Simulation summary

| formula | system | functional | remark | calculated supercell bandgap at the Γ point in the transition state [eV] |
|---|---|---|---|---|
| hydrogenated a-SiCN containing 39 atom % H (Si36N22C28H54 supercell) | reaction Si-H + HF → Si-F + H2 of one molecule with one Si-H bond, one 1.5 Å bond chosen for a low-energy saddle point, first coordination shell 1 H + 2 N + 1 C around the attacked Si and 1 Si around the leaving H | PBE0-D3(BJ) on r2SCAN+rVV10 geometries | the glass is a bond-switching model; the highest of 2 saddles | 5.43 |